{"compound": "bixbyite In₂O₃", "space_group": "Ia3̄, No. 206", "system": "point defect Be_In, charge 0, spin 1/2, on the In site with 6 O at a mean 2.19 Å, about C1 symmetry, nucleus: In with 6 O at 2.14 to 2.28 Å, 2.25 Å from the atom with the most spin", "method": "DD-PBE0 on HSE06 geometries", "remark": "a lower, rearranged state exists; the isotropic part lacks core polarization", "isotropic ¹¹⁵In hyperfine coupling a [MHz]": -69.5, "axial ¹¹⁵In hyperfine coupling b (A∥ = a + 2b) [MHz]": -1.92}
{"compound": "InGaZnO4", "space_group": "P2/m", "system": "W on In's site, Ga and Zn ordered in rows, charge +2, spin 1/2, on the In site with 6 O at a mean 2.19 Å, about Ci symmetry, nucleus: In with 6 O at 2.13 to 2.29 Å, 3.35 Å from the atom with the most spin, mean of 2 alike", "method": "DD-PBE0 on HSE06 geometries", "remark": "sensitive to the k-mesh; the isotropic part lacks core polarization", "isotropic ¹¹⁵In hyperfine coupling a [MHz]": 367, "axial ¹¹⁵In hyperfine coupling b (A∥ = a + 2b) [MHz]": 5.45}